According to G0W0 from r2SCAN, rhombohedral RbScS2 (R-3m) (start: r²SCAN) has a minimum direct gap from r²SCAN-based G₀W₀ of 4.39 eV and a smallest vertical gap minus band gap by single-shot GW on r2SCAN orbitals of 0.92 eV.